DFT results

r2SCAN run on Na₂Pd₆P (Fm-3m, no. 225) finished: reflectivity at 450 nm = 35 %, reflectivity at 550 nm = 41 %, reflectivity at 633 nm = 55 %, reflectivity at 650 nm = 59 %
r2SCAN run on YVSn (P4/nmm, no. 129) finished: unscreened plasma energy of the conduction electrons = 2.25 eV, energy of the lowest plasmon mode = 14.76 eV, percentage of solar radiation absorbed by an opaque slab = 53 %, visible transmittance T_vis at a film thickness of 10 nm = 34 %, width of the energy range where the principal components of Re ε differ in sign = 0.00 eV, mean imaginary dielectric constant ε₂ due to interband transitions at wavelengths of 800 to 2500 nm = 21
r2SCAN run on Zr₂NiAu₃Al₂ (P3m1, no. 156) finished: density of states at the Fermi level = 0.44 per eV per atom
r2SCAN run on BaAg₂GeS₄ (I-42m, no. 121) finished: electron effective mass in the ab plane = 0.21 m_0, electron effective mass along the c axis = 0.34 m_0
r2SCAN run on Nb₁₂ZnSn₃ (Pmmm, no. 47) finished: CIE 1976 lightness = 80, colour parameter a* = 3, CIELAB b* (+ yellow, − blue) = 2, metric chroma C*_ab = 3
r2SCAN+rVV10 run on KAu₂SbS₄ (I222, no. 23), recoil-free γ-ray resonance absorption by antimony-121 finished: antimony isomer shift referenced to InSb = 1.29 mm/s, quadrupole coupling eQV_zz at the Sb site = -0.48 mm/s, EFG tensor eigenvalue V_zz for Sb = 1.10 ×10²¹ V/m², asymmetry parameter of the electric field gradient at Sb = 0.85
r2SCAN shifted to the HSE06 gap run on CaZrO₃ (P4/mbm, no. 127) finished: threshold energy for direct absorption of 1 per micrometer = 5.41 eV, calculated offset of the absorption onset above the band gap = 0.54 eV, threshold energy for direct absorption of 10 per micrometer = 5.81 eV, direct-transition absorption coefficient α(589 nm) = 0.00 per μm, photovoltaic efficiency limit of a 0.5 μm film from direct optical transitions = 0.0 %
GW (G0W0@r2SCAN) run on LaP₂ (Cc, no. 9) finished: calculated smallest direct gap = 1.28 eV, renormalisation factor Z at the valence-band maximum = 0.75, renormalisation factor Z at the conduction-band minimum = 0.77, calculated band gap with SOC = 0.96 eV, calculated spin-orbit-corrected direct band-gap energy = 1.28 eV
r2SCAN+U+rVV10 run on Tl₃Co₂Br₈ (P-1, no. 2) finished: formation energy per atom = -0.68 eV atom⁻¹
GW (G0W0@r2SCAN) run on ordered Cd₀.₂₅Zn₀.₇₅Te (P-43m, no. 215) finished: calculated smallest direct gap = 2.28 eV, renormalisation factor Z at the valence-band maximum = 0.78, renormalisation factor Z at the conduction-band minimum = 0.80, calculated band gap with SOC = 2.01 eV, calculated spin-orbit-corrected direct band-gap energy = 2.01 eV
r2SCAN run on ScCo₅Ga₇ (Imm2, no. 44) finished: C44 = 72.5 GPa, C55 = 64.6 GPa, C66 = 68.4 GPa
r2SCAN run on AlB2-type MnB₂ (P6/mmm, no. 191) finished: optical dielectric constant (real part, 633 nm) = 0.18, imaginary part of the dielectric function at 633 nm = 17
r2SCAN run on Mg₆PdCd₂ (P-62m, no. 189) finished: formation energy per atom = -0.25 eV atom⁻¹
r2SCAN+U run on MnSeO₄·H₂O (C2/c, no. 15) finished: E_hull = 22 meV/atom, density ρ = 3.45 g/cm³ [measured: density 3.48 g/cm³ (kieserite type, X-ray density)]
r2SCAN run on V₈Ga₄CN₃ (P-3m1, no. 164) finished: bare plasma frequency ω_pl = 2.86 eV, Fermi velocity v_F (rms) = 2.32 ×10⁵ m/s, product of resistivity and mean free path = 15.6 ×10⁻¹⁶ Ω m², lowest free-carrier plasma energy = 1.06 eV, ω_p,max = 3.42 eV, best-axis ρλ = 11.2 ×10⁻¹⁶ Ω m²
r2SCAN run on Ta2Rh3Ir3 (Pmmm) finished: ρλ figure of merit along the worst transport axis = 14.9 ×10⁻¹⁶ Ω m²